Relaxed structures from a DFT study of a Ga dangling bond (backed by two As and one O) near the interface of Al2O3 on cation-terminated In0.5Ga0.5As(001)

They can include metastable forms and reference structures, such as a clean host or a free molecule. Learned potentials proposed many of the starting structures, and made any amorphous part.

A reaction's end (Al58As48ClGa28H2In28O98, net moment 1 μB), relaxed in HSE06:
263
Lattice="11.849 0 0 0 11.7451 0 0.4268 0.5867 31.418" pbc="T T T"
In 6.517 5.633 0.03
In 0.494 0.104 0.073
Ga 9.09 3.13 0.082
O 7.871 10.581 0.123
Ga 2.667 3.303 0.236
In 11.421 6.608 0.276
In 6.146 0.051 0.46
Ga 2.928 9.166 0.85
Ga 8.97 9.268 0.841
As 4.4 4.727 1.523
As 7.655 1.805 1.658
As 10.267 4.702 1.657
As 1.691 1.668 1.833
As 1.551 7.47 1.824
As 7.538 7.459 1.756
As 10.56 10.768 1.877
As 4.445 10.621 2.014
In 0.059 3.219 3.123
In 5.942 3.262 3.082
Ga 9.037 0.363 3.22
Ga 3.115 6.082 3.183
Ga 8.901 6.069 3.245
In 6.015 8.958 3.294
In 0.095 9.114 3.316
Ga 3.025 0.345 3.397
As 1.699 4.636 4.632
As 7.65 10.539 4.626
As 4.482 1.797 4.72
As 10.329 1.835 4.713
As 7.533 4.627 4.694
As 4.351 7.586 4.733
As 10.318 7.571 4.676
As 1.696 10.546 4.792
In 6.054 0.244 6.133
In 0.112 6.127 6.117
Ga 8.976 9.074 6.132
In 11.905 0.31 6.164
Ga 3.054 3.219 6.157
Ga 8.938 3.226 6.182
In 5.992 6.133 6.171
Ga 3.042 9.078 6.227
As 7.602 1.729 7.643
As 1.682 1.756 7.627
As 4.403 4.672 7.644
As 10.342 4.687 7.612
As 1.662 7.598 7.644
As 7.594 7.627 7.615
As 10.327 10.546 7.613
As 4.439 10.557 7.634
Ga 3.051 0.279 9.082
Ga 8.975 0.262 9.095
In 6.005 3.205 9.105
In 11.923 3.214 9.097
Ga 3.041 6.138 9.095
Ga 8.98 6.16 9.068
In 6.005 9.078 9.111
In 11.907 9.078 9.093
As 7.614 4.702 10.546
As 1.658 10.559 10.538
As 4.408 1.742 10.568
As 10.345 1.727 10.569
As 1.654 4.706 10.56
As 4.421 7.578 10.568
As 10.339 7.59 10.574
As 7.606 10.544 10.566
In 6.044 0.303 12.027
Ga 3.023 3.233 11.99
Ga 8.987 3.237 12.003
Ga 3.005 9.049 11.963
Ga 8.952 9.047 12.016
In 11.937 0.267 12.058
In 6.042 6.146 12.07
In 11.938 6.152 12.085
As 4.396 10.511 13.361
As 1.65 1.82 13.482
As 7.621 1.819 13.485
As 10.358 4.65 13.541
As 4.401 4.665 13.48
As 1.663 7.66 13.544
As 10.311 10.503 13.471
As 7.638 7.601 13.565
Ga 3.072 0.276 14.754
Ga 8.978 0.289 14.878
Ga 3.052 6.139 14.937
In 5.975 9.136 14.901
In 5.954 3.198 14.989
Ga 9.024 6.097 15.047
In 11.804 9.028 15.034
In 11.929 3.227 15.093
As 1.608 10.705 16.215
As 4.501 1.479 16.337
As 7.455 10.76 16.304
As 4.494 7.568 16.395
As 10.411 1.553 16.49
As 7.629 4.565 16.487
As 1.763 4.709 16.482
As 10.409 7.473 16.642
Ga 2.88 9.05 17.434
Ga 8.762 9.111 17.5
Ga 3.07 2.918 17.638
In 6.427 6.445 17.804
Ga 8.792 2.696 17.947
In 0.465 0.473 18.046
O 1.524 7.982 18.171
In 6.045 0.343 18.279
In 0.48 6.181 18.289
O 7.348 8.19 18.363
O 1.617 2.145 18.593
O 7.822 1.405 18.931
O 4.337 3.338 18.952
H 9.2 4.403 19.065
O 2.795 10.014 19.103
O 8.763 10.144 19.133
Cl 9.333 5.673 19.54
O 3.365 6.02 19.54
O 4.332 0.697 19.611
Al 1.352 8.918 19.634
O 5.721 10.248 19.671
O 0.734 4.654 19.777
Al 4.576 4.842 19.8
O 6.05 5.848 19.784
Al 7.221 9.298 19.751
O 11.516 9.354 19.85
O 11.66 11.783 19.95
Al 1.17 2.985 20.08
Al 10.208 10.646 20.134
Al 4.03 10.782 20.152
O 11.947 7.043 20.524
Al 4.401 2.252 20.579
Al 8.033 1.46 20.755
O 11.478 2.521 20.81
O 6.306 2.209 20.893
Al 3.14 6.823 21.022
O 2.359 8.352 20.976
O 9.598 0.489 21.12
O 2.621 2.953 21.094
O 7.229 8.213 21.187
Al 0.516 5.548 21.266
O 4.787 4.023 21.38
Al 6.235 6.712 21.354
Al 11.055 8.374 21.367
O 9.627 9.559 21.433
O 8.611 3.092 21.469
Al 11.445 0.861 21.633
O 3.227 10.649 21.817
Al 10.332 3.309 21.947
Al 6.738 3.688 21.899
O 7.372 11.927 21.93
O 2.174 5.673 22.024
O 4.599 6.931 22
O 4.34 1.225 22.18
O 11.025 4.925 22.253
O 6.971 5.435 22.345
O 1.277 0.943 22.386
Al 3.108 4.087 22.449
O 9.943 7.405 22.472
Al 8.528 8.556 22.492
O 0.394 9.082 22.532
Al 2.21 9.273 22.489
Al 6.019 1.096 22.615
Al 9.019 11.484 22.806
Al 2.906 12.138 22.818
O 10.902 11.45 23.03
O 11.04 2.33 23.248
O 6.576 2.696 23.348
Al 10.327 6.046 23.498
O 1.642 3.753 23.617
O 2.927 8.113 23.647
O 4.198 4.761 23.702
O 8.577 9.96 23.669
Al 1.067 2.073 23.791
Al 3.84 6.565 23.805
O 7.636 7.682 23.825
Al 11.854 10.244 23.827
O 8.88 1.157 23.951
Al 7.332 5.977 24.027
O 1.833 10.341 24.086
O 8.998 5.175 24.233
O 6.206 0.469 24.381
O 2.828 1.302 24.361
O 11.794 6.375 24.45
Al 7.378 1.775 24.592
Al 1.219 5.115 24.731
O 5.299 6.809 24.756
Al 10.34 1.684 24.907
Al 8.202 8.938 25.094
Al 2.437 8.985 25.106
O 12.118 1.46 25.232
O 6.839 4.796 25.239
O 11.06 9.563 25.239
Al 5.073 4.692 25.251
O 2.665 5.942 25.256
O 6.382 9.551 25.4
O 9.506 7.567 25.547
Al 8.57 4.147 25.716
Al 11.438 7.779 25.71
O 10.269 3.364 25.791
Al 3.728 1.487 25.884
Al 5.423 8.164 25.904
Al 6.113 11.236 25.862
O 7.871 2.523 26.05
O 4.652 3.056 25.969
O 1.279 8.32 26.22
O 3.759 8.768 26.227
O 9.78 0.507 26.286
O 1.06 4.317 26.313
O 4.614 11.834 26.543
O 8.625 9.702 26.685
Al 10.315 10.512 26.695
Al 0.771 1.058 26.837
O 4.556 5.377 26.917
Al 2.646 5.116 27.02
O 2.424 1.5 27.12
Al 11.45 3.671 27.095
O 11.165 6.581 27.057
Al 9.403 6.663 27.054
O 6.596 7.481 27.092
O 12.127 11.187 27.062
O 6.982 12.061 27.215
O 8.743 5.058 27.254
Al 8.49 1.298 27.376
Al 2.631 8.102 27.601
Al 4.875 3.682 27.736
O 11.582 2.074 27.874
O 1.947 6.461 27.986
Al 7.659 8.847 28.029
Al 5.62 6.346 28.137
O 3.124 3.821 28.208
O 10.853 9.462 28.207
Al 12.137 6.212 28.449
O 4.191 7.572 28.414
O 6.093 9.712 28.45
Al 5.443 12.136 28.354
O 4.934 2.114 28.472
O 8.775 2.688 28.526
O 6.28 4.633 28.48
O 8.889 7.475 28.464
Al 0.398 10.417 28.609
Al 8.018 4.239 28.721
O 11.773 4.502 28.688
O 1.992 9.537 28.685
Al 3.104 1.968 28.755
O 9.262 12.08 28.84
O 3.741 11.915 29.139
Al 10.622 1.385 29.237
Al 5.221 8.573 29.43
Al 10.017 8.484 29.452
O 8.474 9.522 29.5
O 11.468 7.195 29.681
O 11.793 11.762 29.724
O 6.196 7.117 29.761
Al 3.057 10.487 29.756
Al 8.086 11.172 29.778
O 6.534 12.044 29.836
O 1.738 2.131 29.914
Al 0.652 3.533 30.018
O 8.321 4.757 30.443
O 10.9 2.676 30.557
O 4.203 9.389 30.58
H 4.142 3.243 30.687
O 1.498 4.638 31.071
O 10.45 8.792 31.182
O 2.171 10.788 31.241

A reaction's end (Al58As48ClGa28H2In28O98, net moment 1 μB), relaxed in HSE06:
263
Lattice="11.849 0 0 0 11.7451 0 0.4268 0.5867 31.418" pbc="T T T"
In 6.507 5.636 0.033
In 0.484 0.107 0.078
Ga 9.08 3.134 0.088
O 7.857 10.586 0.137
Ga 2.66 3.307 0.24
In 11.418 6.606 0.282
In 6.135 0.057 0.472
Ga 8.961 9.27 0.844
Ga 2.912 9.167 0.85
As 4.393 4.729 1.518
As 7.648 1.809 1.659
As 10.258 4.703 1.657
As 1.685 1.668 1.832
As 1.545 7.468 1.825
As 7.527 7.46 1.751
As 10.551 10.772 1.873
As 4.431 10.619 2.013
In 0.05 3.216 3.117
In 5.934 3.265 3.077
Ga 9.029 0.364 3.215
Ga 3.111 6.08 3.178
Ga 8.89 6.069 3.238
In 6.004 8.955 3.287
In 0.086 9.117 3.306
Ga 3.015 0.342 3.394
As 1.697 4.63 4.617
As 7.644 10.536 4.61
As 4.476 1.795 4.707
As 10.323 1.832 4.707
As 7.526 4.626 4.686
As 4.345 7.58 4.726
As 10.308 7.572 4.657
As 1.687 10.542 4.785
In 6.049 0.241 6.111
Ga 3.049 3.212 6.142
In 0.108 6.127 6.083
Ga 8.969 9.072 6.115
In 11.898 0.305 6.156
Ga 8.931 3.224 6.171
In 5.986 6.129 6.165
Ga 3.033 9.071 6.215
As 7.594 1.722 7.622
As 1.68 1.75 7.611
As 4.396 4.661 7.628
As 10.347 4.69 7.58
As 1.646 7.589 7.622
As 7.595 7.626 7.597
As 10.317 10.54 7.598
As 4.435 10.554 7.606
Ga 8.989 6.157 9.036
Ga 3.051 0.268 9.06
Ga 8.965 0.259 9.076
In 5.997 3.191 9.088
In 11.924 3.221 9.066
Ga 3.022 6.123 9.066
In 6.003 9.082 9.082
In 11.894 9.068 9.073
As 10.34 1.739 10.525
As 7.634 4.686 10.496
As 4.404 7.574 10.507
As 1.656 10.545 10.503
As 7.593 10.547 10.546
As 4.406 1.721 10.553
As 1.656 4.686 10.552
As 10.333 7.582 10.562
Ga 3.007 9.034 11.922
In 6.041 0.298 12.031
In 11.946 0.289 11.993
Ga 3.021 3.2 11.985
Ga 8.987 3.228 11.981
In 6.043 6.142 11.963
Ga 8.935 9.046 11.99
In 11.935 6.135 12.065
As 4.372 10.496 13.335
As 4.482 4.626 13.397
As 10.294 10.553 13.392
As 1.639 1.791 13.485
As 7.626 1.823 13.475
As 10.347 4.645 13.527
As 1.691 7.629 13.506
As 7.565 7.607 13.495
Ga 3.176 6.119 14.831
Ga 3.052 11.974 14.771
Ga 8.985 0.296 14.871
In 5.933 9.131 14.893
In 11.875 9.136 14.895
In 5.972 3.194 15.014
Ga 8.925 6.088 14.953
In 11.857 3.164 15.095
As 2.026 4.447 16.238
As 4.583 1.369 16.315
As 10.223 7.699 16.324
As 1.63 10.645 16.272
As 7.389 10.81 16.262
As 4.467 7.542 16.399
As 10.378 1.525 16.532
As 7.666 4.542 16.51
Ga 8.681 9.191 17.449
Ga 2.87 8.994 17.568
Ga 3.165 2.726 17.652
In 6.448 6.451 17.764
Ga 8.858 2.756 18.021
In 0.468 0.43 18.072
Cl 10.646 5.755 18.143
O 1.486 7.841 18.227
In 1.329 5.761 18.252
In 6.107 12.082 18.323
O 7.374 8.179 18.385
O 1.649 2.105 18.632
O 7.83 1.432 18.949
O 4.337 3.341 18.968
O 3.096 10.006 19.024
H 9.523 3.568 19.147
O 8.756 10.162 19.116
O 3.304 6.001 19.545
O 4.394 0.732 19.633
O 5.849 10.328 19.737
Al 4.584 4.84 19.804
O 6.027 5.881 19.763
Al 0.957 8.386 19.782
Al 7.268 9.294 19.774
O 0.912 4.605 19.945
O 11.306 9.238 19.88
O 11.674 11.693 19.977
Al 10.159 10.647 20.145
Al 1.235 2.904 20.16
Al 4.118 10.796 20.155
Al 4.447 2.253 20.621
Al 8.047 1.48 20.766
O 11.515 2.483 20.84
O 11.972 7.092 20.766
O 6.329 2.242 20.927
O 2.331 8.363 20.917
O 9.611 0.512 21.116
Al 3.153 6.855 21.053
O 2.682 2.884 21.165
O 7.225 8.205 21.208
Al 6.241 6.706 21.349
O 4.79 4.057 21.389
Al 0.544 5.537 21.363
O 8.617 3.104 21.529
Al 10.927 8.421 21.5
O 9.522 9.653 21.521
Al 11.454 0.818 21.63
O 3.254 10.653 21.813
Al 6.797 3.69 21.942
O 7.393 11.945 21.947
Al 10.347 3.289 21.952
O 4.615 6.944 21.987
O 2.228 5.696 22.083
O 4.377 1.208 22.211
O 10.976 4.938 22.239
O 1.277 0.922 22.401
O 6.983 5.449 22.357
Al 2.193 9.302 22.437
Al 3.135 4.076 22.474
O 9.848 7.431 22.528
O 0.363 9.142 22.537
Al 8.434 8.594 22.561
Al 6.045 1.095 22.65
Al 9.019 11.468 22.811
Al 2.922 12.137 22.822
O 10.894 11.467 23.054
O 11.05 2.357 23.281
O 6.584 2.703 23.387
Al 10.287 6.046 23.507
O 1.624 3.765 23.608
O 2.902 8.115 23.602
O 4.203 4.752 23.726
O 8.532 9.984 23.739
Al 1.061 2.072 23.796
Al 3.802 6.554 23.814
O 7.579 7.704 23.884
Al 11.869 10.289 23.861
O 8.888 1.158 23.962
Al 7.293 5.994 24.059
O 1.845 10.357 24.082
O 8.968 5.194 24.262
O 6.221 0.468 24.407
O 2.826 1.321 24.362
O 11.769 6.377 24.437
Al 7.394 1.77 24.619
Al 1.198 5.118 24.736
O 5.272 6.808 24.758
Al 10.341 1.691 24.916
Al 2.43 8.978 25.076
Al 8.177 8.951 25.149
O 12.118 1.451 25.242
O 11.051 9.582 25.249
Al 5.065 4.686 25.272
O 6.823 4.804 25.27
O 2.643 5.951 25.252
O 6.363 9.56 25.44
O 9.493 7.586 25.568
Al 8.558 4.154 25.734
Al 11.421 7.794 25.712
O 10.261 3.374 25.802
Al 3.716 1.492 25.893
Al 5.41 8.162 25.909
Al 6.104 11.245 25.888
O 4.641 3.057 25.99
O 7.866 2.531 26.075
O 1.27 8.324 26.198
O 3.743 8.765 26.207
O 9.772 0.517 26.304
O 1.05 4.322 26.317
O 4.604 11.845 26.559
O 8.614 9.714 26.726
Al 10.305 10.523 26.714
Al 0.761 1.063 26.852
O 4.538 5.382 26.925
Al 2.632 5.121 27.027
O 2.414 1.506 27.131
Al 11.439 3.678 27.106
O 11.159 6.588 27.057
Al 9.396 6.669 27.069
O 6.591 7.481 27.095
O 12.116 11.192 27.074
O 6.971 12.072 27.238
O 8.739 5.063 27.27
Al 8.483 1.303 27.396
Al 2.62 8.114 27.587
Al 4.86 3.688 27.752
O 11.572 2.082 27.884
O 1.937 6.474 27.981
Al 5.61 6.35 28.139
Al 7.651 8.847 28.058
O 3.108 3.829 28.218
O 10.847 9.464 28.22
O 4.183 7.585 28.4
Al 5.432 12.151 28.372
O 4.921 2.125 28.496
O 8.775 2.693 28.546
O 6.27 4.637 28.483
Al 12.129 6.221 28.452
O 8.882 7.476 28.483
O 6.092 9.712 28.473
Al 0.389 10.423 28.621
Al 8.009 4.242 28.732
O 11.768 4.511 28.693
O 1.984 9.543 28.679
Al 3.091 1.973 28.767
O 9.251 12.082 28.856
Al 10.608 1.395 29.248
O 3.73 11.921 29.15
Al 5.206 8.573 29.436
Al 10.013 8.487 29.467
O 8.47 9.522 29.527
O 11.462 7.199 29.687
O 11.781 11.771 29.731
O 6.178 7.116 29.763
Al 3.045 10.488 29.757
Al 8.073 11.173 29.791
O 6.523 12.05 29.849
O 1.725 2.137 29.922
Al 0.643 3.541 30.026
O 8.309 4.762 30.45
O 10.892 2.685 30.565
O 4.185 9.386 30.582
H 4.131 3.247 30.688
O 1.492 4.646 31.076
O 10.451 8.795 31.194
O 2.153 10.785 31.239
